compound; case; functional; remark; lower limit of log10 of the uptake rate on Mo(110) over that on SiO2 (350 °C); upper limit of log10 of the uptake rate on Mo(110) over that on SiO2 (350 °C)
bare Mo(110) versus amorphous SiO2 with 4.1 OH per nm²; "initial uptake of bis(tert-butylimido)bis(dimethylamido)molybdenum after the inhibitor acetylacetone (enol) (100 Pa; a layer with a one-molecule gap in each cell wherever it stays), precursor at 10 Pa"; transition-state theory on optB88-vdW//r²SCAN+rVV10 (no better than guessing on published processes); "r2SCAN+rVV10 missed its lab check on sticking probabilities; first steps on ideal surfaces, not a film's selectivity; one patch of a glass that a learned potential made; the limits are for a further step that takes 1 s or no time; the slab has a lower form; this approach missed its lab check on selectivity; uptake on Mo(110) may be too low; uptake on SiO2 may be too high"; -18.8; -16.8